r²SCAN+rVV10 gives a neutral vacancy on the nickel sublattice (next to 6 Fe, 2 Ni and 4 Pt) in MnFe₄Pt₃Ni₄ (space group Pmmm) (supercell size: 48 atoms, reference: pure elements) (remark: doubtful: it includes the strain energy of another functional's geometry) an E_form of 1.88 eV.
r2SCAN predicts that Mn substituting for Ir in NaPbIrH6 (space group F-43m) (1 in 4) has an energy of substitution of 2.65 eV.
PBEsol+DMFT gives the (100) surface of CaFeNiAs2 (space group I-4m2) (6.0 Å film) (remark: not the ground state) a maximum PM-phase persistent d-shell moment of 2.046 μ_B and a largest instantaneous d-shell moment m_inst of 2.407 μ_B.
HSEsol gives the (101̄0) Ti₃Co₂Au₃ surface (space group P6̄2m) (11.8 Å thick film) a workfunction of 4.07 eV.
HSE06+D3(BJ) predicts that Sb substituting for Te (6-fold site) in Bi2Te3-type In2Te3 (space group R-3m) (1 in 21) has an energy of substitution of 0.95 eV.
PBEsol+D3(BJ) predicts that the (100) AgInS₂ surface (space group Pmn2₁) (4.1 Å thick film) (remark: doubtful: it includes the strain energy of another functional's geometry) has a surface energy of 0.55 J/m^2.
PBEsol gives the (110) SrCaMgAsSb surface (space group Cmc2₁) (8.7 Å thick film) a calculated energy band gap of 0.80 eV.
r²SCAN+D3(BJ) predicts that C substituting for N (site 2 of 8) in Ga3AlB4N8 (space group Pm) (6.25% C) has a cell length a of 4.440 Å, a unit cell dimension b of 2.678 Å, a c-axis length of 11.68 Å, a mean dopant–neighbour distance over the 3 closest atoms of 1.937 Å and a lattice volume change on a per-atom basis of -0.042 %.
SevenNet-l3i5 (machine-learned potential) predicts that a substitutional chlorine impurity at the sulfur site (site 7 of 8) in TiSn₃S₈ (space group P3m1) (1 out of 24) (remark: doubtful: it includes the strain energy of another functional's geometry) has an energy of substitution of -0.62 eV.
r²SCAN+rVV10 gives a substitutional manganese impurity at the indium site in zinc-blende InAs (space group F4̄3m) (6.25% Mn-doped) (remark: doubtful) a total magnetic moment per cell of 4 μ_B.
HSE06 predicts that Ru substituting for Fe in Zr2Nb3Fe (space group R-3m) (1 in 4) has a mean density of states in a window of roughly ±0.4 eV centred on EF of 0.672 states/eV per atom.
r²SCAN+rVV10 gives the (10-11) surface of BaFe2H6 (space group P6/mmm) (6.2 Å film) (remark: doubtful: it includes the strain energy of another functional's geometry) a surface energy of 0.77 J/m^2.
r2SCAN gives a substitutional silicon impurity at the aluminum site in Cu₂ZnAlSe₄ (space group I4̄2m) (1 out of 4) a mean density of states in a window of roughly ±0.4 eV centred on EF of 0.460 states/eV per atom.
HSE06+D3(BJ) predicts that a two-dimensional structure of AsSeCl (space group P6₃mc) (3-layer) has a calculated energy band gap of 0.00 eV.
r2SCAN predicts that Ni₂AgSn (space group Ama2) has a mean density of states in a window of roughly ±0.2 eV centred on EF of 0.619 states/eV per atom.
PET-MAD-S 1.6 (machine-learned potential) gives Na₈Mo₂N₄SO₃ (space group P1) a Debye temperature (elastic) of 334.9 K.
HSEsol predicts that the (001) K₂MgH₄ surface (space group I4/mmm) (20.1 Å thick film) has a calculated smallest valence-to-conduction band gap at the same k-point of 3.500 eV.
AM05 gives a substitutional tellurium impurity at the aluminum site in chalcopyrite CuAlSe₂ (1 out of 8) (remark: doubtful) a total magnetic moment per cell of 0.332 μ_B and a largest local spin magnetic moment μ_spin of 0.066 μ_B.
PET-OMat-S (machine-learned potential) gives Ta₃Ti₂C₅ (space group R3̄m) a Voigt–Reuss–Hill shear modulus of 182.0 GPa, a Young's modulus (Voigt–Reuss–Hill average) of 450.6 GPa, a c11 of 523.9 GPa, a c12 of 163.3 GPa, a c13 of 179.0 GPa and a c33 of 490.1 GPa.
r2SCAN gives the (112̄0) Mg₄Pt₂GaSi surface (space group P6̄m2) (10.8 Å thick film) a mean density of states in a window of roughly ±0.2 eV centred on EF of 0.258 states/eV per atom.
MS-PBEl gives a two-dimensional structure of In₃Ga₃S₂Te₄ (space group Cm) (3-layer) a calculated smallest valence-to-conduction band gap at the same k-point of 1.284 eV.
HSE06 predicts that a substitutional lead impurity at the gallium site (site 2 of 2) in Ga₂Al₃BAs₆ (space group Pm) (1 out of 4) has a calculated largest spacing between adjacent energy levels near the Fermi level of 0.512 eV and a calculated energy gap between occupied and unoccupied states of 0.000 eV.
OFR2 predicts that ScMo5 (space group C2/m) has a mean density of states in a window of roughly ±0.2 eV centred on EF of 0.694 states/eV per atom.
HSE06 predicts that the (110) V₄CrMn surface (space group P4/mmm) (8.1 Å thick film) (remark: doubtful: it includes the strain energy of another functional's geometry) has a surface energy of 3.24 J/m^2.
HSE06 gives the (110) surface of CsK2Sb (space group Fm-3m) (9.1 Å film) a calculated smallest valence-to-conduction band gap at the same k-point of 0.625 eV. When bulk CsK2Sb (Fm-3m) is measured, the band gap is 1.0 eV.
PBEsol gives a neutral vacancy on the barium sublattice (14-fold site) in Ba₄Ni (space group Fdd2) (30-atom supercell) a mean density of states in a window of roughly ±0.4 eV centred on EF of 1.017 states/eV per atom.
r2SCAN gives a neutral vacancy on the tin sublattice (6-fold site) in SrSn₂Te₃ (space group Pmc2₁) (supercell size: 24 atoms, reference: pure elements) an E_form of 0.76 eV.
HSEsol predicts that Ni2Zr3Ge4 (space group C2/m) has a calculated energy band gap of 0.00 eV.
rVV10 gives BaGe₇As₆P₆ (space group P1̄) (remark: doubtful: it includes the strain energy of another functional's geometry) a mixing enthalpy with respect to R3̄ BaGe₇P₁₂ and R3̄ BaGe₇As₁₂ of 15.55 meV atom⁻¹.
BLYP gives the (110) zircon-type YCrO₄ surface (5.0 Å thick film) a valence band maximum below the vacuum level of 4.65 eV.
vdW-DF-cx predicts that the (110) ZrTi₂V₂N₅ surface (space group I4/mmm) (4.2 Å thick film) has a workfunction of 2.61 eV.
r2SCAN gives the (100) SrCrMn₂F₈ surface (space group Cmmm) (3.5 Å thick film) (remark: not the ground state) a largest local spin magnetic moment μ_spin of 4.337 μ_B.